Al₅P₂As₂Sb in I-4m2, no. 119
functional: DFT-r2SCAN
heat of formation: -0.56 eV per atom

SnMgAg₂S₃Se in Cm, no. 8
functional: DFT-PBEsol
heat of formation: -0.52 eV per atom

Al₃In₄As₂Sb₅ in R3m, no. 160
functional: OFR2
remark: doubtful: it includes the strain energy of another functional's geometry
heat of formation: -0.21 eV per atom

CdPt₂Sr₂ in Immm, no. 71
functional: DFT-r2SCAN
heat of formation: -0.81 eV per atom